{"compound": "low-density amorphous InGaZnO4 (5.53 g/cm³)", "system": "O atom (bonded to 1 Ga and 3 Zn at 1.87 to 2.07 Å), defect-free, quenched sample 7", "method": "r2SCAN with semicore states", "remark": "such values missed their lab check; a learned potential made the glass", "quadrupole coupling C_Q of ¹⁷O [MHz]": -2.93}